When Fe3Zn (Cmmm, no. 65) is calculated with r2SCAN (remark: the magnetic order is undecided), the magnetization M is 0.00 μB/atom. When Na2PdH2 (I4/mmm, no. 139) is calculated with r2SCAN+rVV10, the magnetization M is 0.00 μB/atom. When NiV2O4(SO3)2 (P-1, no. 2) is calculated with r2SCAN+U, the magnetization M is 0.00 μB/atom. When Si3Te4 (R-3m, no. 166) is calculated with r2SCAN+D4, the magnetization M is 0.00 μB/atom. We ran r2SCANh on Cu2CdSiS4 (I-42m, no. 121) and found that its magnetization M is 0.00 μB/atom. We ran r2SCAN on Ba7Pd5 (C2/m, no. 12) and found that its magnetization M is 0.00 μB/atom. When BaY2O4 (barium yttrium oxide) (Pnma, no. 62) is calculated with PBE0, the magnetization M is 0.00 μB/atom. We ran r2SCAN on Pr2Ni3Ge5 (Ibam, no. 72) (remark: 4f moments left out) and found that its magnetization M is 0.00 μB/atom. We ran HSE06 on TlPbCuAs2S5 (P-1, no. 2) and found that its magnetization M is 0.00 μB/atom. We ran r2SCAN+rVV10 on CuPtSbS3 (P212121) and found that its magnetization M is 0.00 μB/atom. When alpha-samarium (R-3m, no. 166) is calculated with r2SCAN (remark: 4f moments left out), the magnetization M is 0.00 μB/atom. When Tb2PdO4 (P21/c, no. 14) is calculated with r2SCAN (remark: 4f moments left out), the magnetization M is 0.00 μB/atom. When Sr2HfS4 (Pbam) is calculated with r2SCAN, the magnetization M is 0.00 μB/atom. When Sr2Mn2Sb2O (P63/mmc) is calculated with r2SCAN+rVV10, the magnetization M is 0.00 μB/atom. We ran HSE06 on SrCaGe (Pnma) and found that its magnetization M is 0.00 μB/atom. When La2CoGaO6 (R-3) is calculated with r2SCAN, the magnetization M is 0.00 μB/atom. When Ni4Ir (I4/m, no. 87) is calculated with r2SCAN, the magnetization M is 0.76 μB/atom. We ran r2SCAN+rVV10 on Y2Zn2Te (P-6m2, no. 187) and found that its magnetization M is 0.00 μB/atom. We ran r2SCAN+U on CuZnW2O8 (P1) and found that its magnetization M is 0.00 μB/atom. We ran r2SCAN on SrCa3O4 (Cmmm, no. 65) and found that its magnetization M is 0.00 μB/atom. We ran PBEsol on ScTiO (P4/nmm, no. 129) and found that its magnetization M is 0.00 μB/atom. We ran r2SCAN on Cs3MnBr5 (I4/mcm, no. 140) (remark: the magnetic order is undecided) and found that its magnetization M is 0.00 μB/atom. We ran r2SCAN on beta-Ta2H (C222) and found that its magnetization M is 0.00 μB/atom. When beta-V2O5 (P21/m) is calculated with r2SCAN+rVV10, the magnetization M is 0.00 μB/atom.